Calculated properties

Q: What does revPBE give for Zn substituting for Fe (next to 8 Fe) in Fe7Co in Im-3m (7.14% Zn)?
A: The D(E) averaged from about 0.4 eV below to about 0.4 eV above EF is 0.811 states/eV per atom, the spin polarization near EF is -2.34 %, the M_tot per cell is 33.84 μB and the maximum local spin moment is 2.412 μB.

Q: What does PBEsol give for substitutional Mo on the Nb site (Mo_{Nb}) in HfTaNbC3 in I4mm (substitution level 1/5)?
A: The D(E) averaged from about 0.4 eV below to about 0.4 eV above EF is 0.316 states/eV per atom.